Calculations on the neutral oxygen vacancy (site 4 of 5) in KMgH9C2O10 [P-1] (46-atom host supercell) with HSE06 yield a theoretical widest gap near the Fermi level of 5.229 eV and a theoretical gap between filled and empty levels of 5.229 eV.
With HSE06, we obtain for a PtV3Zr2(10-10) slab [P6_3/mmc] (8.8 Å slab) (remark: doubtful: it includes the strain energy of another functional's geometry) a surface energy of 2.40 J/m2.
With r2SCAN, we obtain for an ordered Ge0.75Si0.25(010) slab [Pmc2_1] (d_slab = 6.9 Å, hydrogen termination) a theoretical smallest direct gap of 1.275 eV.
With PBEsol, we obtain for Rh3CoTiMg3 [I2_12_12_1] a density of states within about 0.4 eV of the Fermi level of 0.613 states/eV per atom and an energy of mixing from Mg3TiRh4 and Mg3TiCo4 in the P4/mmm structure of 5.003 meV/atom.
With r2SCAN, we obtain for Al4Ga4Fe4Sc [I4/mmm] (remark: doubtful) a bulk modulus of 106 GPa.
With HSE06, we obtain for a PdCs2TeO6(11-20) slab [P-3m1] (12.8 Å slab) an ionization energy of 6.97 eV.
Calculations on the neutral tin vacancy (site 2 of 4) in Bi2Sn4Cu5Au [P3m1] (36-atom host supercell) with r2SCAN yield a mean outward shift of the defect site's first shell of neighbours of 0.003 Å and a largest shift of a host atom of 0.086 Å.
Calculations on a neutral H interstitial in RbO8 [P4/mmm] (36-atom cell, O-rich) with r²SCAN+D3(BJ) (remark: doubtful: a missing or small moment may come from starting with too little spin, or none) yield a defect formation energy of 2.69 eV.